First-principles data

SiF4 (silicon tetrafluoride) (space group No. 217), external pressure of 6 GPa / DFT-LDA (remark: without LO-TO splitting) / top zone-centre optical mode: 980 cm⁻¹
intermetallic Mg3Sc2Ru (space group No. 123) / MACE-MPA-0 (machine-learned potential) / elastic stiffness constant C44: 39.11 GPa / ν_VRH: 0.257 / polycrystalline longitudinal sound velocity: 5.161 km s⁻¹ / polycrystalline shear wave velocity: 2.951 km s⁻¹ / Debye temperature (elastic): 352.1 K
intermetallic PtRh2 (space group No. 164), in the unit cell of PtPd2 / HSE06 hybrid DFT / theoretical electronic band gap: 0.0 eV
hexagonal germanium dioxide, +3% biaxial strain in (0001), no Poisson relaxation / HSE06 hybrid DFT / softest optical mode frequency at q = 0 (negative if unstable): 107.6 cm⁻¹